Simulation summary

The (001) surface of Sc5TiIn6 in Immm (6.6 Å film) was studied in HISS (remark: doubtful: it includes the strain energy of another functional's geometry), where its surface energy equals 1.13 J/m².
the (0001) V4Mo surface in R-3m, #166 (thickness t = 8.7 Å) was studied in r²SCAN, where its surface energy equals 3.17 J/m².